DFT-r2SCAN run on CdNa2SiO4 [I-42m, no. 121] finished: magnetic moment = 0.0 μB per atom
DFT-r2SCAN run on In5CoSm [P4/mmm, no. 123] (remark: 4f moments left out) finished: magnetic moment = 0.0 μB per atom
DFT-r2SCAN run on CdAg2GeSe4 [I-4, no. 82] finished: magnetic moment = 0.0 μB per atom
r2SCAN+rVV10 run on NbKSe3 [P21/c, no. 14] finished: magnetic moment = 0.0 μB per atom
r2SCAN+rVV10 run on Hg3Se2S [Cc, no. 9] finished: magnetic moment = 0.0 μB per atom
r2SCAN+rVV10 run on YHfNi [P4/nmm] finished: magnetic moment = 0.0 μB per atom
DFT-PBEsol run on Zr2SeS2 [C2/m, no. 12] finished: magnetic moment = 0.0 μB per atom
DFT-r2SCAN run on BaSb3O6 [R-3] (remark: the magnetic order is undecided) finished: magnetic moment = 0.1 μB per atom
DFT-r2SCAN run on Ag2MgSr [Pna21, no. 33] finished: magnetic moment = 0.0 μB per atom
r2SCAN+rVV10 run on CdMg4Te5 [P3m1, no. 156] finished: magnetic moment = 0.0 μB per atom
DFT-r2SCAN run on PuIn [P4/mmm] finished: magnetic moment = 0.0 μB per atom
r2SCAN+U run on Mn2Ba2O5 [Ama2, no. 40] finished: magnetic moment = 0.0 μB per atom
DFT-HSE06 run on Al7ScN8 [Cm, no. 8] finished: magnetic moment = 0.0 μB per atom
optB86b-vdW run on Hf6ON [R-3, no. 148] finished: magnetic moment = 0.0 μB per atom
DFT-r2SCAN run on ScAsO3 [Pnma] finished: magnetic moment = 0.0 μB per atom
r2SCAN+rVV10 run on AgSbTe [C2/m, no. 12] finished: magnetic moment = 0.0 μB per atom